Boltzmann equation in r2SCAN predicts that cubic SnCa₆O₈ (Fm3̄m) has an off-diagonal share of the lattice thermal conductivity at 300 K from r2SCAN Boltzmann transport of 4.38 %, a ratio of maximum to minimum directional lattice thermal conductivity at 300 K from the Boltzmann transport equation with the r2SCAN functional of 1.00, a κ_lat along the lowest-conductivity axis (T = 300 K, r²SCAN) of 8.70 W m⁻¹ K⁻¹, an average relative linewidth ⟨Γ/ω⟩ at 300 K from the r2SCAN phonon Boltzmann equation of 1.66 % and a direction-averaged lattice contribution to the thermal conductivity at 300 K from Boltzmann transport theory at the r2SCAN level of 8.66 W m⁻¹ K⁻¹.
r²SCAN predicts that monoclinic Sc₅Ge₂ (C2/c) (remark: the magnetic order is undecided) has a magnetic moment per atom of 0.00 μB per atom.
r²SCAN gives a (110) slab of cubic BiAgPd₂ (Fm3̄m) a work function Φ of 4.50 eV.
r²SCAN gives stannite InZn₂CuS₄ (I4̄2m) an average volume per atom of 20.4 Å³/atom.
r²SCAN predicts that orthorhombic AgNa₃ (Pmmn) has a spin polarization of the current (negative for minority spin) of 0.00 %, a minimum plasma energy ħω_p over all directions of 4.84 eV, a ħω_p (largest principal component) of 4.91 eV, a product of bulk resistivity and electron mean free path of 17.9 10⁻¹⁶ Ω m², a ρ0λ along the optimal transport axis of 17.7 10⁻¹⁶ Ω m² and a ρλ along the worst axis of 18.3 10⁻¹⁶ Ω m².
r²SCAN predicts that the (110) surface of MnFeAl4 (P4/mmm) has a surface energy of 1.47 J/m^2.
HSE06 gives monoclinic zirconium nitride fluoride (P2₁/c) a largest principal value of the lattice thermal conductivity tensor at 300 K (HSE06, phonon BTE) of 8.06 W m⁻¹ K⁻¹.
Experimentally, ScS (Fm-3m) has a density of 3.66 g/cm³ (x-ray). r²SCAN gives rock-salt scandium monosulphide a density of 3.62 g/cm³, an E_coh of 5.60 eV atom⁻¹ and a DOS at the Fermi level of 0.512 per eV per atom.